DFT results

cubic BaVO3 / DFT-LDA (remark: doubtful) / net magnetic moment: 0.00 μB per atom
URuGa (space group #189), uniaxially strained by +2.25% along [0001], zero transverse strain / GGA-PBEsol / net magnetic moment: 0.51 μB per atom
TaCo2 (space group #227) / optB88-vdW / net magnetic moment: 0.08 μB per atom
VPtAl (space group #194), constrained to the MnPtAl lattice / r²SCAN / net magnetic moment: 0.76 μB per atom
TiCr2NbO8 (space group #21), constrained to the TiV2NbO8 lattice / AM05 / net magnetic moment: 0.42 μB per atom
Ca2RuSbO6 (space group #12) / HSE / net magnetic moment: 0.10 μB per atom
Hf2Ir2Co2InPb (space group P-4m2) / OFR2 / net magnetic moment: 0.40 μB per atom
Ba2CoPtN (space group #123) / GGA-PBEsol / net magnetic moment: 0.00 μB per atom
LaCoSn (space group #129) / GGA-PBEsol / net magnetic moment: 0.20 μB per atom
FeCo2Cd (space group #123) / r²SCAN / net magnetic moment: 1.63 μB per atom
ScIrCo2 (space group #123), constrained to the ScIrRh2 lattice / HSE / net magnetic moment: 0.90 μB per atom
CoAg (space group #166), alternating spin-up and spin-down (0001) planes / HSE / net magnetic moment: 0.00 μB per atom
La3Ni2O7 (space group #139) / HSE / net magnetic moment: 0.25 μB per atom
FeCuSbAsO6 (space group #146) / r²SCAN / net magnetic moment: 0.30 μB per atom
Fe2Te (space group Cmcm), on the lattice of Ni2Te / HISS / net magnetic moment: 1.96 μB per atom
TaFeAs (space group #189) / PBEsol+SOC / net magnetic moment: 0.16 μB per atom